Calculated properties

## MgGeP2 in No. 122
HSE results
high-frequency dielectric constant: 7.97
RI: 2.82
optical birefringence: 0.086
sub-bandgap reflectance: 0.227
electronic polarizability volume: 14.7 Å³ per formula unit

## ZrGe2O6 in No. 15
r²SCAN results
high-frequency dielectric constant: 3.25
lattice contribution to the permittivity ε_latt: 5.27
RI: 1.80
optical birefringence: 0.063
sub-bandgap reflectance: 0.082
electronic polarizability volume: 13.1 Å³ per formula unit

## Sr(AsF6)2 in No. 122
r²SCAN results
high-frequency dielectric constant: 1.76
RI: 1.33
optical birefringence: 0.017
sub-bandgap reflectance: 0.020
electronic polarizability volume: 12.6 Å³ per formula unit
max. polar LO freq.: 765 1/cm

## NaCd4P3 in No. 166
r²SCAN results
high-frequency dielectric constant: 11.5
lattice contribution to the permittivity ε_latt: 26.1
RI: 3.40
optical birefringence: 0.568
sub-bandgap reflectance: 0.297
electronic polarizability volume: 33.9 Å³ per formula unit

## rhombohedral La2NiMnO6 in R-3
HSE results
high-frequency dielectric constant: 5.73
RI: 2.39
optical birefringence: 0.043
sub-bandgap reflectance: 0.169
electronic polarizability volume: 17.0 Å³ per formula unit

## Rb2LaNb2O7Cl in No. 123
r²SCAN results
high-frequency dielectric constant: 3.71
lattice contribution to the permittivity ε_latt: 54.7
RI: 1.93
optical birefringence: 0.166
sub-bandgap reflectance: 0.100
electronic polarizability volume: 25.8 Å³ per formula unit

## Sr2FeO3F in No. 129
HSE results
high-frequency dielectric constant: 3.64
RI: 1.91
optical birefringence: 0.163
sub-bandgap reflectance: 0.097
electronic polarizability volume: 11.0 Å³ per formula unit

## Cu2InAlSeS3 in No. 1
HSE results
high-frequency dielectric constant: 6.37
RI: 2.52
optical birefringence: 0.027
sub-bandgap reflectance: 0.187
electronic polarizability volume: 25.1 Å³ per formula unit

## CaCo3V4O12 in No. 1
r²SCAN+U and HSE06 results
high-frequency dielectric constant: 6.55
RI: 2.56
optical birefringence: 0.145
sub-bandgap reflectance: 0.192
electronic polarizability volume: 30.8 Å³ per formula unit
max. polar LO freq.: 829 1/cm

## Y2HfS5 in Pnma
r²SCAN results
high-frequency dielectric constant: 7.92
lattice contribution to the permittivity ε_latt: 9.91
RI: 2.81
optical birefringence: 0.046
sub-bandgap reflectance: 0.226
electronic polarizability volume: 27.0 Å³ per formula unit

## CuAlBr4 in No. 112
r²SCAN and r²SCAN+rVV10 results
high-frequency dielectric constant: 3.51
lattice contribution to the permittivity ε_latt: 1.42
RI: 1.87
optical birefringence: 0.045
sub-bandgap reflectance: 0.092
electronic polarizability volume: 18.1 Å³ per formula unit

## RbReO3S in No. 14
HSE results
high-frequency dielectric constant: 2.83
RI: 1.68
optical birefringence: 0.107
sub-bandgap reflectance: 0.065
electronic polarizability volume: 11.8 Å³ per formula unit